| Crystal | System | Method | Remark | Result |
|---|---|---|---|---|
| a-Ge12Se18Te70 | - | r²SCAN+rVV10 | a learned potential made the glass | mass density 5.321 g/cm3; elastic modulus (E) 18.184 GPa; CN_avg 2.387; mean bond distance 2.680 angstrom; energy of formation ΔEf 0.045 eV per atom |
| a-Te0.3333O0.6667 | interstitial silver, ⟨…⟩ over sites | hybrid DFT (HSE06) | this method missed its lab check; a learned potential made the glass; only 2 of 6 sites gave a value | vertical trap level above the valence band edge for q = +1 → 0 3.82 eV; Ec − E_vert(+1→0) 0.10 eV |